First-principles data

1. Ba1 Na9 in #187, (112̄0) facet, t_film = 7.8 Å: GGA-PBE surface formation energy 0.21 J m⁻²
2. C4 Pd1 Pt1 Rb4 in #12, (010) facet, t_film = 5.3 Å: PET-OMat-S (machine-learned potential) surface formation energy 0.19 J m⁻²
3. Al1 In1 N1 Sb1 in #156, (112̄0) facet, t_film = 5.8 Å: GGA-PBEsol surface formation energy 0.43 J m⁻²
4. Al1 Mg1 O4 Sc1 in #160, (112̄0) facet, t_film = 4.9 Å: GGA-PBEsol surface formation energy 1.47 J m⁻²
5. Al1 B2 N3 in #119, (100) facet, t_film = 6.8 Å: PET-OMAD-S+D3(BJ) (machine-learned potential) surface formation energy 2.64 J m⁻²
6. Ga2 Rh1 Ru1 in #225, (110) facet, t_film = 10.6 Å: WC (remark: doubtful: it includes the strain energy of another functional's geometry) surface formation energy 1.85 J m⁻²
7. NbS2 in I41/amd, (001) surface, 9.5 Å film: RPBE (remark: doubtful: it includes the strain energy of another functional's geometry) surface formation energy 0.23 J m⁻²
8. rocksalt PbSe, (110) facet, t_film = 10.7 Å: DFT-LDA surface formation energy 0.58 J m⁻²
9. ordered Sn₀.₅Ge₀.₅Se in #36, (110) facet, t_film = 12.5 Å: PET-OMat-S (machine-learned potential) surface formation energy 0.18 J m⁻²
10. Al2 As1 Ga2 P2 Sb1 in #8, (010) facet, t_film = 4.0 Å: CHGNet 0.3.0+D3(BJ) (machine-learned potential) surface formation energy 0.63 J m⁻²
11. HfCoNiSi2 in I-4m2, (100) surface, 5.5 Å film: MACE-MPA-0 (machine-learned potential) surface formation energy 2.20 J m⁻²
12. Ag1 Al1 S1 Se1 in #9, (010) facet, t_film = 8.2 Å: GGA-PBEsol surface formation energy 0.44 J m⁻²
13. InGaAlAs3 in P3m1, (11-20) surface, 6.3 Å film: MACE-MPA-0+D3(BJ) (machine-learned potential) surface formation energy 0.76 J m⁻²
14. C1 Ta2 in #166, (112̄0) facet, t_film = 7.7 Å: r²SCAN+SOC (remark: doubtful: it includes the strain energy of another functional's geometry) surface formation energy 3.60 J m⁻²
15. Al2 Pd1 in #225, (311) facet, t_film = 3.6 Å: r²SCAN surface formation energy 1.63 J m⁻²
16. Ag1 Hf2 in #139, (100) facet, t_film = 6.4 Å: PET-OMat-S (machine-learned potential) surface formation energy 1.75 J m⁻²
17. O4 Ti1 V1 in #65, (010) facet, t_film = 13.2 Å: r²SCAN (remark: doubtful: it includes the strain energy of another functional's geometry) surface formation energy 0.42 J m⁻²
18. Li2 Na2 Se1 Te1 in #160, (112̄0) facet, t_film = 9.4 Å: PET-MAD-S 1.6 (machine-learned potential) surface formation energy 0.28 J m⁻²
19. ordered Ge₀.₅Si₀.₅O₂ in #65, (010) facet, t_film = 12.3 Å: PBE+D3(BJ) (remark: doubtful: it includes the strain energy of another functional's geometry) surface formation energy 1.30 J m⁻²
20. half-Heusler YPtBi, (110) facet, t_film = 4.8 Å: GGA-PBEsol (remark: doubtful: it includes the strain energy of another functional's geometry) surface formation energy 1.10 J m⁻²
21. Be1 Ge1 P4 Sn1 Zn1 in #82, (100) facet, t_film = 13.5 Å: r²SCAN (remark: doubtful: it includes the strain energy of another functional's geometry) surface formation energy 1.14 J m⁻²
22. Ag1 In2 Ni1 Pd1 in #156, (112̄0) facet, t_film = 6.5 Å: GGA-PBEsol surface formation energy 1.12 J m⁻²
23. As1 Si1 Ta1 in #129, (100) facet, t_film = 5.2 Å: GGA-PBEsol surface formation energy 2.24 J m⁻²
24. Au1 Mg3 in #194, (0001) facet, t_film = 4.2 Å: EAM (force field) surface formation energy 0.44 J m⁻²